Within SevenNet-l3i5 (machine-learned potential), SrCaSc4O8 in Amm2, orthorhombic is found to have a bulk modulus of 139 GPa.

Within SevenNet-0 (machine-learned potential), Sc2Pt6B in Fm-3m, cubic is found to have a bulk modulus of 228 GPa.

Within GGA-PBEsol, TaRuCo2 in I4/mmm, tetragonal is found to have a volume of 12.6 Å³ per atom.

Within HSE06 hybrid DFT, Ga3PAs2 in Immm is found to have a density of states within about 0.2 eV of the Fermi level of 0.457 states/eV per atom.

Within GGA-PBEsol, BaAgCuPb2 in P4/nmm is found to have a formation energy of -0.24 eV per atom.

Within r2SCAN meta-GGA, TiMoWO9 in P4mm, tetragonal is found to have a spin polarisation near the Fermi level of -61.19 %.

YTiPt6 in P4/mmm (+2.25% shear strain between [110] and [001]) was studied in v2-sregTM, where its calculated band gap equals 0.00 eV.

Within r2SCAN meta-GGA, Al6PSb5 in Pmmm, orthorhombic is found to have a longest distance from P to its first shell of neighbours of 2.611 Å.

Within rev-vdW-DF2, Mo2SnS6 in P-3m1, trigonal (on the lattice of Zr2SnS6) is found to have a density of states within about 0.2 eV of the Fermi level of 0.635 states/eV per atom.

La8IrRuZn6 in Cmmm, orthorhombic (at 3 GPa) was studied in PET-OMAD-S (machine-learned potential) (remark: doubtful: it relaxed to a cell whose proportions differ from the given one's by over 8%), where its volume equals 23.1 Å³ per atom.

Within HSE06 hybrid DFT, In6AsP5 in P31m, trigonal (+1.5% shear strain between [11-20] and [1-100]) is found to have a calculated smallest direct gap of 1.235 eV, an energy relative to the unstrained cell of 0.625 meV/atom and a shear stress of 0.512 GPa.

ordered Ba0.5Ca0.5Te in P4/mmm, tetragonal (on the lattice of BaSrTe2) was studied in r2SCAN meta-GGA, where its shear modulus (Hill average) equals 18.38 GPa, its Young's modulus (Hill average) equals 44.63 GPa, its elastic constant C11 equals 49.03 GPa, its elastic constant C12 equals 19.77 GPa and its elastic constant C13 equals 8.92 GPa.